r2SCAN meta-GGA predicts that bixbyite-type aluminum(III) oxide has a ρ of 3.86 g/cm3, a decomposition energy (negative if stable) of 40 meV atom⁻¹ and an energy of cohesion of 6.41 eV/atom. Measurements on Al2O3 (corundum, R-3c) find a density of 3.98 g/cm³. Measurements on Al2O3 (phase not stated) find a cohesive energy of 6.389 eV per atom (atomization enthalpy at 298 K, thermochemical cycle).
r2SCAN+rVV10 gives Cs1 Ga1 P1 Pr1 S2 (#12) a ρ of 4.08 g/cm3.
r2SCAN meta-GGA gives PaUTi (P-3m1) a ρ of 14.28 g/cm3, a decomposition energy (negative if stable) of 24 meV atom⁻¹ and a density of states at the Fermi level of 0.93 per eV per atom.
r2SCAN+rVV10 gives In4 S1 Te2 (#18) a ρ of 5.94 g/cm3, a decomposition energy (negative if stable) of 18 meV atom⁻¹ and an energy of cohesion of 3.10 eV/atom.
r2SCAN meta-GGA gives Mg1 O4 Ti2 (#160) a ρ of 4.01 g/cm3, a decomposition energy (negative if stable) of 20 meV atom⁻¹, an energy of cohesion of 6.30 eV/atom and a density of states at the Fermi level of 0.33 per eV per atom. Experiment gives Mg1 O4 Ti2 (spinel, Fd-3m) a density of 4.05 g/cm³ (pycnometry).
r2SCAN+rVV10 gives Hg1 Se7 (#152) a ρ of 5.88 g/cm3 and an energy of cohesion of 2.50 eV/atom.
r2SCAN meta-GGA predicts that O25 P6 Si2 Sn3 (#148) has a ρ of 3.19 g/cm3, a decomposition energy (negative if stable) of -5 meV atom⁻¹ and an energy of cohesion of 5.44 eV/atom.
r2SCAN+U gives Bi1 Fe1 O6 Pb1 Ti1 (#7) a ρ of 8.13 g/cm3.